Calculated properties

argutite (GeO2), Pd substituting for Ge, charge -1, spin 1/2, about C2h symmetry, nucleus: Ge with 6 O at 1.87 to 1.92 Å, 3.42 Å from the atom with the most spin, mean of 2 alike
functional: HSE06
C_Q(⁷³Ge): 13.4 MHz
asymmetry parameter of the electric-field-gradient (EFG) tensor: 0.07
net spin within the atom's Voronoi cell: 0.001 electrons